Within PET-OMAD-S+D3(BJ) (machine-learned potential), tin lead titanium oxide (SnPbTi2O6) (No. 107) (remark: doubtful: it relaxed to a cell whose proportions differ from the given one's by over 8%) is found to have a shear modulus (Hill average) of 56.68 GPa, a Young's modulus (Hill average) of 144.7 GPa, a highest zone-centre vibration of the computed cell of 819.8 cm⁻¹, an energy of mixing from PbTiO3 and SnTiO3 in the P4mm structure of -0.511 meV/atom, a Poisson's ratio (Hill average) of 0.276 and a longitudinal speed of sound in a polycrystal of 5.095 km/s.

Al5PAs4 (I-4) was studied in PBE0, where its calculated smallest direct gap equals 3.250 eV.

Within PBEsol, Ta2CuPdAl2 intermetallic (No. 12) is found to have a volume of 14.7 Å³/atom.

GaMgAsO (No. 29) was studied in optPBE-vdW, where its formation energy equals -1.37 eV/atom.